crystal, symmetry, system, method, result
monoclinic C3Ge2Si4Sn, Cm, "neutral Si vacancy (site 3 of 4), supercell of 30 atoms", DFT-LDA, mean outward NN displacement Δr around the defect 0.383 angstrom; largest atomic shift in the host crystal 0.509 angstrom
orthorhombic O4TiV(100) surface, Cmmm, t_film = 6.5 Å, AM05, vacuum work function 5.40 eV
ordered GaTe0.5Se0.5, -, "neutral Se vacancy in a sheet, 36-atom host supercell, chemical potentials taken from the elemental phases", GGA-PBE, energy of formation 3.08 eV
hexagonal InNiTh(10-10) surface, P-62m, t_film = 6.3 Å, GGA-PBEsol, calculated electronic band gap 0.00 eV